DFT results

r2SCAN+rVV10 gives silicon-doped wurtzite Zn0.67Mg0.33O (4.17% of the cation sites) with 4.17% compensating cation vacancies (0 GPa, Zn28Mg16Si2O48 quasirandom supercell, single configuration) a mean basal-plane Born effective charge of O (⊥ c) of -1.93 e and a mean Z*_33 of O (3 ∥ c) of -1.99 e.